First-principles data

At the r²SCAN+rVV10 and r²SCAN level, SrCuPS$_4$ (space group I$\bar{4}$, no. 82) shows a polaron effective mass m*$_p$ (electron) of 6.3 m0.
According to r²SCAN, Sr$_2$TmTaO$_6$ (space group P2$_1$/c, no. 14) has a polaron effective mass m*$_p$ (electron) of 1.7 m0.
At the r²SCAN+rVV10 and r²SCAN level, P$_2$S$_7$ (space group P2$_1$/c, no. 14) shows a polaron effective mass m*$_p$ (electron) of 1.8 m0, a hole Fröhlich parameter α$_h$ of 0.951, a stabilisation energy of the hole polaron of 39 meV and a m$_{pol}$ (holes) of 2.0 m0.
At the r²SCAN level, Cu3P11 (space group Cm) shows a polaron effective mass m*$_p$ (electron) of 0.56 m0.
At the r²SCAN level, LaGaTiO$_5$ (space group C2/c, no. 15) shows a polaron effective mass m*$_p$ (electron) of 4.0 m0 and a m$_{pol}$ (holes) of 9.6 m0.
According to r²SCAN, CaPdSeO$_6$ (space group P312, no. 149) has a polaron effective mass m*$_p$ (electron) of 7.1 m0 and a m$_{pol}$ (holes) of 13 m0.
At the r²SCAN+rVV10 and r²SCAN level, K$_2$CuNbSe$_4$ (space group Fddd, no. 70) shows a polaron effective mass m*$_p$ (electron) of 3.4 m0.
At the r²SCAN level, xenotime yttrium phosphate shows a polaron effective mass m*$_p$ (electron) of 4.6 m0.
According to r²SCAN+rVV10 and r²SCAN, shcherbinaite (vanadium pentoxide) has a polaron effective mass m*$_p$ (electron) of 6.1 m0 and a m$_{pol}$ (holes) of 6.8 m0.
At the r²SCAN level, Rh$_2$(SeO$_3$)$_3$ (space group P6$_3$/m, no. 176) shows a polaron effective mass m*$_p$ (electron) of 5.3 m0.
At the r²SCAN level, Ba$_2$GaNbO$_6$ (space group Fm$\bar{3}$m, no. 225) shows a polaron effective mass m*$_p$ (electron) of 6.9 m0.
According to r²SCAN, Cu2Ta4O11 (space group C2/c) has a polaron effective mass m*$_p$ (electron) of 3.3 m0.
According to r²SCAN, Ti(TeO3)2 (space group P21/c) has a polaron effective mass m*$_p$ (electron) of 1.7 m0.
At the r²SCAN level, ZrSnO$_4$ (space group C2/c, no. 15) shows a polaron effective mass m*$_p$ (electron) of 1.1 m0.
According to r²SCAN, K$_2$Te$_2$O$_5$ (potassium ditellurite) (space group P2$_1$/c, no. 14) has a polaron effective mass m*$_p$ (electron) of 5.3 m0.
According to r²SCAN, Ho2Ti2O7 (space group Fd-3m) has a polaron effective mass m*$_p$ (electron) of 2.3 m0.
According to r²SCAN, ZnNi(CN)$_4$ (zinc tetracyanonickelate) (space group P4$_2$/mcm, no. 132) has a polaron effective mass m*$_p$ (electron) of 4.1 m0.
According to r²SCAN, Zn$_2$VIO$_7$ (space group Pc, no. 7) has a polaron effective mass m*$_p$ (electron) of 6.4 m0.
According to r²SCAN, NbP$_2$S$_8$ (space group P$\bar{4}$n2, no. 118) has a polaron effective mass m*$_p$ (electron) of 3.5 m0 and a m$_{pol}$ (holes) of 6.5 m0.
At the r²SCAN level, Sr$_6$Nb$_2$O$_{11}$ (space group P1, no. 1) shows a polaron effective mass m*$_p$ (electron) of 4.9 m0.
According to r²SCAN, ilmenite-type zinc metatitanate (space group R$\bar{3}$, no. 148) has a polaron effective mass m*$_p$ (electron) of 12 m0 and a m$_{pol}$ (holes) of 3.2 m0.
According to r²SCAN+rVV10 and r²SCAN, Ba3TaAs3O (space group Pnma) has a polaron effective mass m*$_p$ (electron) of 1.1 m0.
At the r²SCAN level, SrCa$_3$Hf$_4$O$_{12}$ (space group Pm, no. 6) shows a polaron effective mass m*$_p$ (electron) of 1.7 m0.
At the r²SCAN level, PbZr3O4F6 (space group Fm-3m) shows a polaron effective mass m*$_p$ (electron) of 5.0 m0.
According to r²SCAN, β-tantalum oxynitride has a polaron effective mass m*$_p$ (electron) of 1.2 m0 and a m$_{pol}$ (holes) of 2.4 m0.
According to r²SCAN+rVV10 and r²SCAN, TlLuSe$_2$ (space group R$\bar{3}$m, no. 166) has a polaron effective mass m*$_p$ (electron) of 1.6 m0.
At the r²SCAN+rVV10 and r²SCAN level, CaLaCuSe$_3$ (space group Cmcm, no. 63) shows a polaron effective mass m*$_p$ (electron) of 1.3 m0 and a m$_{pol}$ (holes) of 2.2 m0.
At the r²SCAN level, Ca$_3$MoO$_6$ (space group R$\bar{3}$, no. 148) shows a polaron effective mass m*$_p$ (electron) of 7.1 m0.
At the r²SCAN+rVV10 and r²SCAN level, LaMg$_3$Sb$_3$ (space group R$\bar{3}$, no. 148) shows a polaron effective mass m*$_p$ (electron) of 0.60 m0.
According to r²SCAN, Ba$_3$MgNb$_2$O$_9$ (barium magnesium niobate) (space group P$\bar{3}$m1, no. 164) has a polaron effective mass m*$_p$ (electron) of 1.9 m0.
According to r²SCAN+rVV10 and r²SCAN, SiSb (space group C2/m, no. 12) has a polaron effective mass m*$_p$ (electron) of 0.28 m0.
At the r²SCAN level, CN (space group Pnnm, no. 58) shows a polaron effective mass m*$_p$ (electron) of 1.1 m0.